Simulation summary

compound, system, theory, Si–C(leaving group) distance [Å], absolute value of the imaginary frequency [1/cm], length of the partially formed Si-O bond [Å], angle θ between the incipient bond and the bond to the leaving group (LG) [deg]
first transition state in the aqueous cleavage of the Si-C bond of Si(OH)3-CH3 (a cluster model of a low-k organosilicate) by water, "3 further explicit waters, in pure water, associative path; at this point: Si-O forms and 2 H transfers", B3LYP-D4/C-PCM, 1.880, 714, 1.856, 91